Calculated properties

Task: estimate the r²SCAN on r²SCAN+rVV10 geometries result for a surface Hf atom (bonded to 7 O, and to O of the adsorbate; 3.3 Å below the adsorbate-free surface's top heavy atom) beside reacted MeSO3H (split into CH3O3S (on Hf) and H (on O)) on amorphous HfO2 with 6.7 OH per nm² (coverage 0.84 per nm²) (remark: one small patch, and a learned potential made the glass; other products may be lower).
Answer: Q_Bader of Hf (ground state) 2.66 e and Bader charge on Hf in the core-hole state, including the charge of the hole 2.80 e